Calculated properties

Within a mean-field microkinetic model on rev-vdW-DF2 (worse than guessing on published processes), thermal ALD of Rh on Rh(100) from Rh(acac)(CO)2, then O2, then H2 (doses: 10 Pa for 2 s then 100 Pa for 10 s then 100 Pa for 10 s, with 5 s purges, acac: acetylacetonate) (remark: this model missed its lab check; the model has no sink for the precursor's carbon, so any that stays limits growth; no sign that the precursor is stable; saturation is unsure, as dense layers rebuild the surface; the precursor may go on decomposing, so the real window may end far lower; the film may be impure) is found to have an atomic layer deposition window, upper temperature (scanned 50–400 °C) of 400 °C.
Within a mean-field microkinetic model on r2SCAN+rVV10//rev-vdW-DF2 (worse than guessing on published processes), thermal-mode ALD Co on Co(0001) (precursor: Co(CO)3(NO), co-reactant: H2O2) (doses: 10 Pa for 2 s then 100 Pa for 10 s, with 5 s purges) (remark: this model missed its lab check; the model has no sink for the precursor's carbon, so any that stays limits growth; no sign that the precursor is stable) is found to have an atomic layer deposition window, upper temperature (scanned 50–400 °C) of 200 °C.
Within a mean-field microkinetic model on rev-vdW-DF2 (worse than guessing on published processes), thermal ALD of Cu on Cu(111) from Cu(hfac)(cod), then (CH3)2NNH2 (doses: 10 Pa for 2 s then 100 Pa for 10 s, with 5 s purges, cod: 1,5-cyclooctadiene, hfac: hexafluoroacetylacetonate) (remark: this model missed its lab check; the precursor already loosens a ligand as it lands; the model has no sink for the precursor's carbon, so any that stays limits growth; no sign that the precursor is stable; rests on which adsorbates are assumed to crowd each other; the precursor may go on decomposing, so the real window may end far lower; the film may be impure) is found to have an atomic layer deposition window, upper temperature (scanned 50–400 °C) of 150 °C.
Within a mean-field microkinetic model on RPBE//rev-vdW-DF2 (worse than guessing on published processes), thermal ALD of Ru on Ru(10-11) from Ru(CH2CHCHCH2)(PhEt), then O2, then H2 (doses: 10 Pa for 2 s then 100 Pa for 10 s then 100 Pa for 10 s, with 5 s purges, PhEt: ethylbenzene) (remark: this model missed its lab check; the precursor already loosens a ligand as it lands; the model has no sink for the precursor's carbon, so any that stays limits growth; no sign that the precursor is stable; saturation is unsure, as dense layers rebuild the surface) is found to have an atomic layer deposition window, upper temperature (scanned 50–400 °C) of 400 °C.
thermal Ir ALD on Ir(100) using CpIr(CO)2 followed by H2O (doses: 10 Pa for 2 s then 100 Pa for 10 s, with 5 s purges) was studied in a mean-field microkinetic model on optB88-vdW//rev-vdW-DF2 (worse than guessing on published processes) (remark: this model missed its lab check; the precursor already loosens a ligand as it lands; the model has no sink for the precursor's carbon, so any that stays limits growth; no sign that the precursor is stable), where its atomic layer deposition window, upper temperature (scanned 50–400 °C) equals 400 °C.
Within a mean-field microkinetic model on rev-vdW-DF2 (worse than guessing on published processes), thermal-mode ALD Pt on Pt(111) (precursor: Pt(CH3)2(CO)2, co-reactant: H2) (doses: 10 Pa for 2 s then 100 Pa for 10 s, with 5 s purges) (remark: this model missed its lab check; the model has no sink for the precursor's carbon, so any that stays limits growth; no sign that the precursor is stable; saturation is unsure, as dense layers rebuild the surface; the precursor may go on decomposing, so the real window may end far lower; the film may be impure) is found to have an atomic layer deposition window, upper temperature (scanned 50–400 °C) of 400 °C.